- Ir3Rh (C2/m), neutral Ir vacancy (site 2 of 3), 32-atom cell: r²SCAN density of states within about 0.4 eV of the Fermi level 1.015 states/eV per atom